First-principles data

Calculations on an O atom (bonded to 1 In, 1 Ga and 1 Zn; 3.53 Å from the defect) at interstitial H (charge -1; as H on metal; nearest metals Zn at 1.6 Å, Zn at 1.8 Å, In at 2.7 Å, In at 2.7 Å and Zn at 3.2 Å) in non-crystalline InGaZnO4 with HSE06 on r2SCAN geometries (remark: such values missed their lab check; a learned potential made the glass; usually not the lowest form at this charge; includes a lasting rearrangement of the glass; the sign means little, as η is near 1) yield a quadrupole coupling C_Q of ¹⁷O of 4.25 MHz.